DFT (r2SCAN) predicts that Bi impurity at the bcc-Mo Σ13(431)[-111] STGB (one solute per 1.01 nm² of GB, occupying the most loosely packed Mo site) (remark: this method missed its lab check) has a segregation energy ΔE_seg from a bulk Mo substitutional site (negative if bound) of -1.34 eV.